Computed values

| compound | space group | method | remark | formation energy [eV/atom] |
|---|---|---|---|---|
| LiZnB2 | P-6m2 | PBE | - | 0.1 |
| hexagonal MoPb2 | #180 | PBE | - | 0.7 |
| tetragonal MgSn7O8 | #107 | LDA | doubtful: it includes the strain energy of another functional's geometry | -1.7 |
| monoclinic SnGe7Te8 | #8 | rVV10 | - | -0.1 |